Fe₅Co₃ [R3̄m, rhombohedral], Cu_{Fe} center (next to 8 Fe), substitution level 1/20 by AM05 -> density of states N(E) averaged over approximately E_F ± 0.4 eV 0.739 states/eV per atom, spin polarization around the Fermi energy -52.76 %, net magnetic moment of the simulation cell (spin only) 71.6 Bohr magnetons, largest local spin magnetic moment μ_spin 2.728 Bohr magnetons
Cd₂HgSeTe₂ [Cmc2₁, orthorhombic], (0 1 0) slab, 11.7 Å thin film by DFT-r2SCAN -> valence band maximum below the vacuum level 5.55 eV
CuGaSiSe₄ [I4̄, tetragonal] by DFT-r2SCAN -> lattice parameter a 5.629 Å, lattice constant c 10.28 Å
Sc4As3Te [Cmmm], S substituting for Te, 1 in 4 by rev-vdW-DF2 -> density of states N(E) averaged over approximately E_F ± 0.4 eV 0.301 states/eV per atom
Mn₃Co₃Si₂ [R3m, rhombohedral], (112̄0) slab, 3.9 Å thin film by HSE03 (remark: doubtful: it includes the strain energy of another functional's geometry) -> surface formation energy 1.40 J/m2
RuRhCoAl [P3m1, trigonal], (112̄0) slab, 5.4 Å thin film by DFT (LDA) -> magnetic moment per atom 0.57 μB/atom
Ti₄AlCN₂ [P6₃/mmc, hexagonal], P_{N} center, 8.33% P substitution by DFT (LDA) -> density of states N(E) averaged over approximately E_F ± 0.4 eV 0.419 states/eV per atom
Fe13Si2 [C2/m] by HSEsol -> calculated bandgap 0.00 eV
ordered Al₂Se₂.₅S₀.₅ [Cm, monoclinic] by PBE0-1/3 (remark: doubtful: it includes the strain energy of another functional's geometry) -> mixing energy relative to Al₂S₃ and Al₂Se₃ in the Imm2 structure 1.443 meV atom⁻¹
Ti₄MoBi [C2/m, monoclinic], (1 1 0) slab, 12.9 Å thin film by DFT-PBEsol -> E_vac − E_F 3.95 eV
Zr₃Nb₃Au₂ [R32, rhombohedral] by DFT-PBEsol -> density of states N(E) averaged over approximately E_F ± 0.4 eV 0.780 states/eV per atom, mixing energy relative to Nb₃Au and Zr₃Au in the Pm3̄n structure -19.57 meV atom⁻¹
CaGa₄O₇ [C2/c, monoclinic], Ti_{Ga} center (site 2 of 2), substitution level 1/8 by DFT-HSE06 -> calculated widest DOS gap near the Fermi level E_F 3.593 eV, calculated gap between the highest occupied and lowest unoccupied levels 0.989 eV, net magnetic moment of the simulation cell (spin only) 1 Bohr magnetons, largest local spin magnetic moment μ_spin 0.815 Bohr magnetons
PtPd₃Te₈ [C2/m, monoclinic] by HISS -> density of states N(E) averaged over approximately E_F ± 0.4 eV 0.337 states/eV per atom
InCrS₃, neutral Cr_{In} center in a sheet, supercell of 20 atoms by DFT-HSE06 (remark: doubtful) -> valence band maximum below the vacuum level 6.84 eV
ordered Mg₂Hf₀.₅Zr₀.₅Pb [P4/mmm, tetragonal] by HISS -> density of states N(E) averaged over approximately E_F ± 0.4 eV 0.368 states/eV per atom, mixing energy relative to Mg₂HfPb and Mg₂ZrPb in the P4/mmm structure -0.453 meV atom⁻¹
rock-salt yttrium nitride, In_{Y} center, substitution level 1/16 by HISS -> calculated widest DOS gap near the Fermi level E_F 1.908 eV, calculated gap between the highest occupied and lowest unoccupied levels 1.908 eV [experiment: undoped YN (Fm-3m): band gap 1.5 eV]